DFT results

Q: What does DFT (r2SCAN) give for FeRuIrGa (F-43m)?
A: The interband imaginary permittivity ε″ at 0.5 eV is 16, the interband imaginary permittivity ε″ at 0.75 eV is 18, the interband imaginary permittivity ε″ at 1 eV is 15, the interband imaginary permittivity ε″ at 1.25 eV is 9.5, the interband imaginary permittivity ε″ at 1.5 eV is 14 and the interband imaginary permittivity ε″ at 2 eV is 29.

Q: What does DFT (r2SCAN) give for Mn2Ni4Zn3 (#164)?
A: The interband imaginary permittivity ε″ at 0.5 eV is 35, the interband imaginary permittivity ε″ at 0.75 eV is 23, the interband imaginary permittivity ε″ at 1 eV is 17, the interband imaginary permittivity ε″ at 1.25 eV is 15, the interband imaginary permittivity ε″ at 1.5 eV is 16 and the interband imaginary permittivity ε″ at 2 eV is 16.

Q: What does DFT (r2SCAN) give for Sc5Mg2Rh2In (P4/mbm)?
A: The interband imaginary permittivity ε″ at 0.5 eV is 92, the interband imaginary permittivity ε″ at 0.75 eV is 47, the interband imaginary permittivity ε″ at 1 eV is 31, the interband imaginary permittivity ε″ at 1.25 eV is 23, the interband imaginary permittivity ε″ at 1.5 eV is 17 and the interband imaginary permittivity ε″ at 2 eV is 15.

Task: estimate the DFT (r2SCAN) result for cattierite (cobalt disulfide).
Answer: interband imaginary permittivity ε″ at 3 eV 14 and interband imaginary permittivity ε″ at 5 eV 7.0

Task: estimate the DFT (r2SCAN) result for Mg2PtZn (#59).
Answer: interband imaginary permittivity ε″ at 0.5 eV 41, interband imaginary permittivity ε″ at 0.75 eV 35, interband imaginary permittivity ε″ at 1 eV 32, interband imaginary permittivity ε″ at 1.25 eV 30, interband imaginary permittivity ε″ at 1.5 eV 27 and interband imaginary permittivity ε″ at 2 eV 16

Q: What does r2SCAN+U give for LuNi7O12 (Im-3)?
A: The interband imaginary permittivity ε″ at 3 eV is 5.5 and the interband imaginary permittivity ε″ at 5 eV is 5.6.

Q: What does DFT (r2SCAN) give for Sc2PdIn (#123)?
A: The interband imaginary permittivity ε″ at 0.5 eV is 33, the interband imaginary permittivity ε″ at 0.75 eV is 20, the interband imaginary permittivity ε″ at 1 eV is 15, the interband imaginary permittivity ε″ at 1.25 eV is 15, the interband imaginary permittivity ε″ at 1.5 eV is 14 and the interband imaginary permittivity ε″ at 2 eV is 11.

Q: What does DFT (r2SCAN) give for Ti2IrPd (#123)?
A: The interband imaginary permittivity ε″ at 3 eV is 19 and the interband imaginary permittivity ε″ at 5 eV is 12.

Q: What does DFT (r2SCAN) give for Y2Cu4ZnSi3 (#115)?
A: The interband imaginary permittivity ε″ at 3 eV is 12 and the interband imaginary permittivity ε″ at 5 eV is 8.7.

Q: What does DFT (r2SCAN) give for SrNi2Ir (#166)?
A: The interband imaginary permittivity ε″ at 3 eV is 9.8 and the interband imaginary permittivity ε″ at 5 eV is 4.9.

Q: What does DFT (r2SCAN) give for PtTi6N4 (#63)?
A: The interband imaginary permittivity ε″ at 0.5 eV is 96, the interband imaginary permittivity ε″ at 0.75 eV is 54, the interband imaginary permittivity ε″ at 1 eV is 36, the interband imaginary permittivity ε″ at 1.25 eV is 28, the interband imaginary permittivity ε″ at 1.5 eV is 25 and the interband imaginary permittivity ε″ at 2 eV is 16.

Q: What does DFT (r2SCAN) give for Y3Pt5Si (#74)?
A: The interband imaginary permittivity ε″ at 3 eV is 13 and the interband imaginary permittivity ε″ at 5 eV is 8.6.

Q: What does DFT (r2SCAN) give for orthorhombic tungsten diphosphide?
A: The interband imaginary permittivity ε″ at 3 eV is 14 and the interband imaginary permittivity ε″ at 5 eV is 20.

Task: estimate the DFT (r2SCAN) result for Zr2RhZn (#123).
Answer: interband imaginary permittivity ε″ at 0.5 eV 64, interband imaginary permittivity ε″ at 0.75 eV 46, interband imaginary permittivity ε″ at 1 eV 32, interband imaginary permittivity ε″ at 1.25 eV 28, interband imaginary permittivity ε″ at 1.5 eV 25 and interband imaginary permittivity ε″ at 2 eV 21

Task: estimate the DFT (r2SCAN) result for Sc2CrAuC (#123).
Answer: interband imaginary permittivity ε″ at 0.5 eV 36, interband imaginary permittivity ε″ at 0.75 eV 25, interband imaginary permittivity ε″ at 1 eV 20, interband imaginary permittivity ε″ at 1.25 eV 15, interband imaginary permittivity ε″ at 1.5 eV 14 and interband imaginary permittivity ε″ at 2 eV 13

Q: What does r2SCAN+rVV10 give for vacancy-ordered double perovskite Cs2PdI6?
A: The interband imaginary permittivity ε″ at 0.5 eV is 0.05, the interband imaginary permittivity ε″ at 0.75 eV is 3.2, the interband imaginary permittivity ε″ at 1 eV is 6.1, the interband imaginary permittivity ε″ at 1.25 eV is 13, the interband imaginary permittivity ε″ at 1.5 eV is 11 and the interband imaginary permittivity ε″ at 2 eV is 1.5.

Q: What does DFT (r2SCAN) give for MgZrCu3 (#63)?
A: The interband imaginary permittivity ε″ at 0.5 eV is 99, the interband imaginary permittivity ε″ at 0.75 eV is 69, the interband imaginary permittivity ε″ at 1 eV is 57, the interband imaginary permittivity ε″ at 1.25 eV is 40, the interband imaginary permittivity ε″ at 1.5 eV is 31 and the interband imaginary permittivity ε″ at 2 eV is 19.

Task: estimate the DFT (r2SCAN) result for BaSrPdAu (#38).
Answer: interband imaginary permittivity ε″ at 3 eV 7.1 and interband imaginary permittivity ε″ at 5 eV 4.3

Task: estimate the r2SCAN+rVV10 result for zirconium trichloride (#193).
Answer: interband imaginary permittivity ε″ at 3 eV 0.13 and interband imaginary permittivity ε″ at 5 eV 6.3

Q: What does DFT (r2SCAN) give for Sc3Zn11 (#71)?
A: The interband imaginary permittivity ε″ at 0.5 eV is 85, the interband imaginary permittivity ε″ at 0.75 eV is 56, the interband imaginary permittivity ε″ at 1 eV is 48, the interband imaginary permittivity ε″ at 1.25 eV is 35, the interband imaginary permittivity ε″ at 1.5 eV is 21 and the interband imaginary permittivity ε″ at 2 eV is 15.

Task: estimate the DFT (r2SCAN) result for LaCuSi (#187).
Answer: interband imaginary permittivity ε″ at 0.5 eV 21, interband imaginary permittivity ε″ at 0.75 eV 23, interband imaginary permittivity ε″ at 1 eV 38, interband imaginary permittivity ε″ at 1.25 eV 37, interband imaginary permittivity ε″ at 1.5 eV 15 and interband imaginary permittivity ε″ at 2 eV 13

Q: What does DFT (r2SCAN) give for Nb5Te4 (I4/m)?
A: The interband imaginary permittivity ε″ at 0.5 eV is 71, the interband imaginary permittivity ε″ at 0.75 eV is 47, the interband imaginary permittivity ε″ at 1 eV is 32, the interband imaginary permittivity ε″ at 1.25 eV is 22, the interband imaginary permittivity ε″ at 1.5 eV is 18 and the interband imaginary permittivity ε″ at 2 eV is 18.

Task: estimate the DFT (r2SCAN) result for Mn2Pd4AlSn (R-3m).
Answer: interband imaginary permittivity ε″ at 0.5 eV 97, interband imaginary permittivity ε″ at 0.75 eV 33, interband imaginary permittivity ε″ at 1 eV 17, interband imaginary permittivity ε″ at 1.25 eV 9.8, interband imaginary permittivity ε″ at 1.5 eV 8.3 and interband imaginary permittivity ε″ at 2 eV 7.1

Q: What does DFT (r2SCAN) give for Rh4AuAl5 (P4/mmm)?
A: The interband imaginary permittivity ε″ at 3 eV is 9.5 and the interband imaginary permittivity ε″ at 5 eV is 5.2.